Computed values

reaction Ti(N(CH3)2)2Cl* + AlH(CH3)2Cl* → TiH(N(CH3)2)2Cl* + Al(CH3)2Cl* on Al-terminated Al3Ti(110) | harmonic transition-state theory on rev-vdW-DF2 (remark: this method missed its lab check on barriers; an adsorbate has partly split; only an estimate, as no saddle converged) | log10 of the reverse rate coefficient in s⁻¹ per surface site at 300 °C, for unit coverages of the reacting species: 8.2
I loss from SiCl3I* to give SiCl3* and I* on the Si-terminated (10-11) facet of hexagonal-phase MoSi2 | harmonic transition-state theory on r²SCAN+rVV10//rev-vdW-DF2 (remark: the same calculation in rev-vdW-DF2 missed its lab check on barriers; the surface itself rearranges) | log10 of the reverse rate coefficient in s⁻¹ per surface site at 300 °C, for unit coverages of the reacting species: -0.9
reaction Ru(cod)(CO)3* + O* → Ru(cod)(CO)2* + CO2* on Ru(0001), cod: 1,5-cyclooctadiene | harmonic transition-state theory on optB88-vdW//rev-vdW-DF2 (remark: the same calculation in rev-vdW-DF2 missed its lab check on barriers; only an estimate, as no saddle converged) | log10 of the reverse rate coefficient in s⁻¹ per surface site at 300 °C, for unit coverages of the reacting species: 5.8
H2O* + Cl* → HCl* + OH* on Si-terminated RhSi(011) (MnP-type, b < a < c) | harmonic transition-state theory on optB88-vdW//rev-vdW-DF2 (remark: the same calculation in rev-vdW-DF2 missed its lab check on barriers) | log10 of the reverse rate coefficient in s⁻¹ per surface site at 300 °C, for unit coverages of the reacting species: 11.2
the reaction NH3* → NH2* + H* on Mo(110) precovered with 12.5 CO per nm², 1.12 nm² cell | harmonic transition-state theory on r²SCAN+rVV10//rev-vdW-DF2 (remark: the same calculation in rev-vdW-DF2 missed its lab check on clean surfaces' barriers; the products may have a lower form, or attract) | log10 of the reverse rate coefficient in s⁻¹ per surface site at 300 °C, for unit coverages of the reacting species: 5.4
the reaction AlH3* + CuI* → AlH3I* + Cu* on Al-terminated θ-CuAl2(001) | harmonic transition-state theory on RPBE//rev-vdW-DF2 (remark: the surface itself rearranges) | log10 of the reverse rate coefficient in s⁻¹ per surface site at 300 °C, for unit coverages of the reacting species: 10.3
the reaction SiCl2SiCl3* → SiCl3* + SiCl2* on Sc/Si-terminated ScSi(010) (axes c < a < b) | harmonic transition-state theory on optB88-vdW//rev-vdW-DF2 (remark: the same calculation in rev-vdW-DF2 missed its lab check on barriers; the program warned about an electronic state; only an estimate, as no saddle converged; further bonds break past the saddle) | log10 of the reverse rate coefficient in s⁻¹ per surface site at 300 °C, for unit coverages of the reacting species: 0.1
SiO* + * → O* + Si* on Si-terminated tetragonal WSi2(112), with * a surface site | harmonic transition-state theory on RPBE//rev-vdW-DF2 (remark: the surface itself rearranges) | log10 of the reverse rate coefficient in s⁻¹ per surface site at 300 °C, for unit coverages of the reacting species: 9.7
the reaction Al(CH3CH(CH2)CH3)2(iPr-amd)* → Al(CH3CH(CH2)CH3)2* + iPr-amd* on Al/Ni-terminated NiAl(110), iPr-amd: N,N'-diisopropylacetamidinate | harmonic transition-state theory on RPBE//rev-vdW-DF2 (remark: a much lower path may exist; only an estimate, as no saddle converged) | log10 of the reverse rate coefficient in s⁻¹ per surface site at 300 °C, for unit coverages of the reacting species: -8.1 | log10 of the reaction probability per gas-surface collision at 300 °C: -35.5
reaction CH3C(CH2)CH2* → tmm* + H* on Mo/N-terminated β-Mo2N(001), tmm: trimethylenemethane | harmonic transition-state theory on rev-vdW-DF2 (remark: this method missed its lab check on barriers; the program warned about an electronic state) | log10 of the reverse rate coefficient in s⁻¹ per surface site at 300 °C, for unit coverages of the reacting species: 5.3
Al(CH3CH(CH2)CH3)2I* → Al(CH3CH(CH2)CH3)I* + CH3CH(CH2)CH3* on the Al/Sc-terminated Al3Sc(111) surface | harmonic transition-state theory on RPBE//rev-vdW-DF2 | log10 of the reverse rate coefficient in s⁻¹ per surface site at 300 °C, for unit coverages of the reacting species: 4.4 | log10 of the reaction probability per gas-surface collision at 300 °C: -10.7
dissociation of adsorbed Al(CH3)Cl2 into adsorbed Al(CH3)Cl and Cl on Ni(111) | harmonic transition-state theory on r²SCAN+rVV10//rev-vdW-DF2 (remark: the same calculation in rev-vdW-DF2 missed its lab check on barriers) | log10 of the reverse rate coefficient in s⁻¹ per surface site at 300 °C, for unit coverages of the reacting species: 10.6 | log10 of the reaction probability per gas-surface collision at 300 °C: 0.0